Compound & Space group & Case & Functional & Remark & ω$_{max}$(Γ) [cm-1] \\
\hline
Pt3Ag5 & R-3m & - & PBEsol & without LO-TO splitting & 207 \\
PtN2O2 & R-3m & +3% biaxial strain in the (0001) plane & rev-vdW-DF2 & without LO-TO splitting & 2427 \\
In$_{3}$Hg$_{2}$CdSb$_{3}$Se$_{3}$ & Cm, monoclinic & in the unit cell of CdHg$_{2}$In$_{3}$Sb$_{3}$S$_{3}$ & PBEsol & without LO-TO splitting & 212 \\
Ti-Ag compound Ti$_{2}$Ag & I4/mmm, tetragonal & uniaxially strained by -0.5% along [001] & HSE12s & without LO-TO splitting & 315 \\
BaPtAl2 & R-3m & - & PET-OMat-S (machine-learned potential) & without LO-TO splitting & 338 \\
Ca-Hf-Ti-Pt compound CaHfTiPt$_{2}$ & I$\bar{4}$m2, tetragonal & - & PBEsol & without LO-TO splitting & 254 \\
Ni$_{3}$SnN (nickel tin nitride) & Pm$\bar{3}$m, cubic & (111) biaxial strain, ε = +1.5% & optB88-vdW & without LO-TO splitting & 473 \\
Fe$_{2}$BaPAs & I4mm, tetragonal & uniaxially strained by -0.75% along [100] & PET-OMat-S (machine-learned potential) & without LO-TO splitting & 400 \\
PbHg$_{3}$Te$_{4}$ (lead mercury telluride) & P$\bar{4}$3m, cubic & - & SG4 & without LO-TO splitting & 121 \\
V2Ni2PtPd & Pmm2 & -1% biaxial strain in the (100) plane & PBEsol & without LO-TO splitting & 285 \\
A15 AuTa$_{3}$ & - & - & PET-OMat-S (machine-learned potential) & without LO-TO splitting & 221 \\
MgZn$_{5}$O$_{6}$ (magnesium zinc oxide) & P$\bar{3}$m1, trigonal & pressurized to 6 GPa & PBEsol & without LO-TO splitting & 615 \\
Ir5Al4Ge & P4/mmm & +1% uniaxial strain along [110] & r²SCAN & doubtful: the k-mesh, or the interpolation on it, may be too coarse; without LO-TO splitting & 439 \\
GaAl2BP4 & R3m & on the lattice of GaAl2BAs4 & PET-OMat-S (machine-learned potential) & without LO-TO splitting & 645 \\
ScInGe$_{2}$O$_{7}$ & C2, monoclinic & in the unit cell of YScGe$_{2}$O$_{7}$ & r²SCAN & without LO-TO splitting & 982 \\
AlGaInBP$_{4}$ & I$\bar{4}$, tetragonal & - & PBEsol & without LO-TO splitting & 623 \\